{"formula": "HfSiO4", "sg": "I41/amd", "case": "-1% uniaxial strain along [110]", "xc": "r²SCAN", "mean transverse strain [%]": 0.362}
{"formula": "KB3S5", "sg": "No. 1", "case": "+2.4% [010] uniaxial strain", "xc": "HSE06", "mean transverse strain [%]": -0.407}
{"formula": "Zn3Cd3SeTe5", "sg": "No. 156", "case": "+3% [0001] uniaxial strain", "xc": "HSE06", "mean transverse strain [%]": -0.794}
{"formula": "4H-ZnS", "sg": "No. 186", "case": "+0.5% [0001] uniaxial strain", "xc": "HSE06", "mean transverse strain [%]": -0.127}
{"formula": "VMnGa", "sg": "I4mm", "case": "-1.5% uniaxial strain along [001]", "xc": "r²SCAN", "mean transverse strain [%]": 0.454}
{"formula": "SnGe", "sg": "No. 186", "case": "-1% [0001] uniaxial strain", "xc": "r²SCAN", "mean transverse strain [%]": 0.163}
{"formula": "CdPb3S2Se2", "sg": "No. 160", "case": "-4.5% [11-20] uniaxial strain", "xc": "HSE06", "mean transverse strain [%]": 2.786}
{"formula": "Mo3WSe8", "sg": "No. 187", "case": "-1.5% [11-20] uniaxial strain", "xc": "r²SCAN+D3(BJ)", "mean transverse strain [%]": 0.288}
{"formula": "chalcopyrite CuGaS2", "sg": "I-42d", "case": "-2% uniaxial strain along [110]", "xc": "HSE06", "mean transverse strain [%]": 0.566}
{"formula": "Al2GaScN4", "sg": "No. 156", "case": "+0.5% [0001] uniaxial strain", "xc": "r²SCAN", "mean transverse strain [%]": -0.124}
{"formula": "FeMn3Hf2", "sg": "No. 166", "case": "+2% [0001] uniaxial strain", "xc": "PBEsol", "mean transverse strain [%]": -0.664}
{"formula": "Ti3Cu4", "sg": "I4/mmm", "case": "+0.5% uniaxial strain along [001]", "xc": "r²SCAN", "mean transverse strain [%]": -0.172}
{"formula": "AlGaSc3N5", "sg": "No. 160", "case": "-1.5% [0001] uniaxial strain", "xc": "r²SCAN", "mean transverse strain [%]": 0.392}
{"formula": "BeCd4Te5", "sg": "No. 160", "case": "+2% [0001] uniaxial strain", "xc": "r²SCAN", "mean transverse strain [%]": -0.607}
{"formula": "CdI2-type HfS2", "case": "+3% [1-100] uniaxial strain", "xc": "r²SCAN+D3(BJ)", "mean transverse strain [%]": -0.527}
{"formula": "hexagonal-diamond Ge", "case": "-1.5% [1-100] uniaxial strain", "xc": "r²SCAN", "mean transverse strain [%]": 0.244}